First-principles data

Ti2V5Al in P4/mmm
functional: DFT-r2SCAN
magnetic moment per atom: 0.00 μ_B/atom

As16O41 in No. 1
functional: DFT-HSE06
theoretical electronic band gap: 3.07 eV

Mg3O2S in No. 12
functional: r²SCAN+rVV10
average volume per atom: 13.7 Å³ per atom

RbAgFeF6 in No. 119
functional: r²SCAN+U
remark: the magnetic order is undecided
maximum local magnetic moment: 3.95 Bohr magnetons
saturation magnetic polarisation J_s: 0.00 T
ferromagnetic stabilization energy relative to the lowest competing magnetic order: 0.0 meV per magnetic atom